PBEsol predicts that the (100) surface plane of SrMgPt2Sn (I-4m2) (8.7 Å slab) has a surface energy of 1.05 J/m².
rMS-RPBEl predicts that indium substituting for germanium (site 1 of 4) in Ni6PtGe4 (P3m1) (on 1 of 12 sublattice sites) (remark: doubtful: it includes the strain energy of another functional's geometry) has a substitution energy of 0.45 eV.